Q: What does r²SCAN+U give for Ba3BiFe2O8 [#164]?
A: The electrons per atom (filled shells, Fe 3d) is 5.8, the band centre from the valence band top (filled shells, Fe 3d) is -4.77 eV, the electrons per atom (filled shells, O 2p) is 5.2 and the band centre from the valence band top (filled shells, O 2p) is -2.18 eV.

Q: What does r²SCAN shifted to the HSE06 gap give for TlSmMo2O8 [#126]?
A: The refractive index at 589 nm (across c) is 2.15 and the refractive index at 589 nm (along c) is 2.19.

Q: What does r2SCAN give for MgAu2Zn4 [R-3m]?
A: The width of hyperbolic range is 0.00 eV and the mean interband ε2 from 800 to 2500 nm is 34.

Q: What does r²SCAN+rVV10 give for Pd(AsF6)2 [#2]?
A: The mean Bader basin volume (Pd) is 14.4 Å³, the mean Bader basin volume (As) is 5.1 Å³ and the mean Bader basin volume (F) is 13.2 Å³.

Task: estimate the r²SCAN with spin–orbit coupling result for ZnTa2N4 [Fd-3m].
Answer: valence split off energy 0.077 eV, valence spin splitting 0.00 meV, valence spin splitting coefficient α 0.00 eV Å, conduction spin splitting 0.00 meV and conduction spin splitting coefficient α 0.00 eV Å

Q: What does HSE06 give for C6H10Cl4CuN8 [#14]?
A: The theoretical least direct gap is 3.62 eV.

Task: estimate the r²SCAN+rVV10 result for ABBF (NH4Be2(BO3)F2) [#146].
Answer: mean electron effective mass 0.58 m_e

Task: estimate the r2SCAN result for Hf2ZrRh4Si4 [#71].
Answer: permittivity at 633 nm (ε1) 5.7 and permittivity at 633 nm (ε2) 21